According to DFT (r2SCAN), a manganese-on-gallium substitution (Mn(Ga)) in hexagonal GaN (total magnetic moment 4 μB for q = 0 and 5 μB for q = -1) (remark: from an extrapolated curve; such barriers missed their lab check, and real ones can be far lower) has a height of the crossing point above the initial-state minimum in the configuration coordinate diagram, hole capture at q = -1 of 0.36 eV. According to hybrid DFT (HSE06), interstitial C in monoclinic HfO2 in P21/c (net spin 1 μB at charge -3 and 0 μB at charge -4, in a metastable form at charge -3) (remark: one charge is never the lowest (negative U); the same atoms are lower as another defect; the host also self-traps holes; from an extrapolated curve; such barriers missed their lab check, and real ones can be far lower) has a height of the crossing point above the initial-state minimum in the configuration coordinate diagram, hole capture at q = -4 of 2.41 eV. According to DD-r2SCAN, a phosphorus-on-gallium substitution (P(Ga)) in zinc-blende GaAs (μ_tot(q = +1) = 1 μB, μ_tot(q = 0) = 0 μB, q = 0 in a metastable atomic configuration) (remark: the same atoms are lower as another defect; such barriers missed their lab check, and real ones can be far lower) has a classical electron capture barrier at charge +1 from the configuration coordinate diagram of 0.13 eV, a Marcus activation energy for electron capture by the defect in charge state +1 of 0.11 eV, a height of the crossing point above the initial-state minimum in the configuration coordinate diagram, hole capture at q = 0 of 1.59 eV and a Marcus barrier height for hole trapping at the defect with charge 0 of 1.30 eV. According to DFT (r2SCAN), the hydrogen interstitial (H(i)) in diamond cubic Si in Fd-3m (μ_tot(q = 0) = 1 μB, μ_tot(q = -1) = 0 μB, q = 0 in a metastable atomic configuration) (remark: one charge is never the lowest (negative U); such barriers missed their lab check, and real ones can be far lower) has a classical electron capture barrier at charge 0 from the configuration coordinate diagram of 0.31 eV, a Marcus activation energy for electron capture by the defect in charge state 0 of 0.25 eV and a Marcus barrier height for hole trapping at the defect with charge -1 of 0.05 eV.